[r2SCAN meta-GGA] SrZn3Al in I4mm (remark: metallic, and in good metals electrons carry most of the heat): B/G = 2.03, speed of sound (longitudinal) = 4.29 km s⁻¹, transverse acoustic velocity = 2.34 km s⁻¹, v_m = 2.61 km s⁻¹, Debye temperature θ_D = 284 K, minimum lattice thermal conductivity = 0.67 W/m·K
[r2SCAN meta-GGA] ZrCo4Ge2 in P4_2/mnm: formation energy = -0.29 eV per atom